DFT results

DFT (r2SCAN) run on CrRb2H5 [P4/mmm, #123], neutral Cr monovacancy, calculated in a cell of 32 atoms (remark: not the ground state) finished: net spin magnetization integrated over the cell = 10 μ_B, maximum spin magnetic moment on a single atom = 2.860 μ_B
DFT (r2SCAN) run on (11-20) Na2K3RbAs2 surface [P3m1, #156], 8.0 Å thick film finished: calculated min. direct gap = 0.175 eV